{"compound": "CCHCHCHCC on Rh(111)", "method": "RPBE//rev-vdW-DF2", "remark": "the same calculation in rev-vdW-DF2 missed its lab check", "formation energy relative to CH₄(g) and H₂(g) [eV]": 8.09}
{"compound": "vacancy on the hcp Ru(11-21) surface", "system": "ideal cut", "method": "RPBE", "remark": "not checked against measurements; this ideal face wouldn't be stable in equilibrium", "formation energy with respect to the bulk [eV]": 0.14}
{"compound": "Ni(CH3N(CH3)CH2CHN(CH3)CH3)Cl2 adsorbed on Ni-terminated δ-Ni2Si(100) (axes b < a < c)", "method": "r²SCAN+rVV10//rev-vdW-DF2", "remark": "the same calculation in rev-vdW-DF2 missed its lab check; some starts fell apart, so it may be short-lived", "formation energy relative to Ni(s), CH₄(g), NH₃(g), HCl(g) and H₂(g) [eV]": 2.20}
{"compound": "TaCp(CO)3 adsorbed on Si-terminated TaSi2(10-12)", "method": "r²SCAN+rVV10//rev-vdW-DF2", "remark": "the same calculation in rev-vdW-DF2 missed its lab check; the surface itself rearranges", "ΔE_form (ref. Ta(s), CH₄(g), H₂O(g), H₂(g)) [eV]": 10.10}
{"compound": "OH on Si-terminated tetragonal MoSi₂(112)", "method": "optB88-vdW//rev-vdW-DF2", "remark": "the same calculation in rev-vdW-DF2 missed its lab check", "formation energy relative to H₂O(g) and H₂(g) [eV]": -1.40}
{"compound": "SiClF₂ adsorbed on the (110) facet of Mo₃Si with Si as the terminating layer", "method": "r²SCAN+rVV10//rev-vdW-DF2", "remark": "the same calculation in rev-vdW-DF2 missed its lab check", "formation energy relative to HF(g), SiH₄(g), HCl(g) and H₂(g) [eV]": -4.62}
{"compound": "CCHC on Ir(211)", "method": "rev-vdW-DF2", "remark": "this method missed its lab check", "formation energy relative to CH₄(g) and H₂(g) [eV]": 3.23}
{"compound": "interstitial H atom in the vicinity of the a-Al₂O₃/a-InGa₃Zn₂O₈ interface", "system": "2.6 Å into the amorphous Al2O3 from interface 1, bonded to 1 O at charge +1, bonded to 1 Al at charge -1, Fermi level at the VBM of amorphous InGa3Zn2O8, against H2 molecules", "method": "r2SCAN meta-GGA", "remark": "one site in one model; not checked against measurements", "formation energy, charge state +1 [eV]": -2.36, "formation energy, charge state 0 [eV]": 2.38, "formation energy, charge state -1 [eV]": 3.91}
{"compound": "CH3CH adsorbed on Si-terminated IrSi(011) (axes b < a < c)", "method": "rev-vdW-DF2", "remark": "this method missed its lab check", "formation energy relative to CH₄(g) and H₂(g) [eV]": 1.23}
{"compound": "Cl-for-O substitution in amorphous In-Ga oxide with 2 In to every 1 Ga", "system": "at an O site originally bonded to Ga at 1.85 Å, In at 2.17 Å, In at 2.18 Å, Ga at 2.23 Å, Fermi level at the conduction band minimum, against ½Cl2 and ½O2", "method": "HSE06 (relaxed in HSE06)", "remark": "a learned potential made the glass; not checked against measurements; one site in one model", "formation energy of the defect in the +1 charge state [eV]": 2.00, "formation energy of the defect in the -1 charge state [eV]": 3.64}
{"compound": "CH₂ adsorbed on the (10-12) facet of NbSi₂ with Si as the terminating layer", "method": "rev-vdW-DF2", "remark": "this method missed its lab check", "formation energy relative to CH₄(g) and H₂(g) [eV]": 0.44}
{"compound": "CCO on Mo(321)", "method": "rev-vdW-DF2", "remark": "this method missed its lab check", "formation energy (gas-phase references: CH₄, H₂O, H₂) [eV]": 1.48}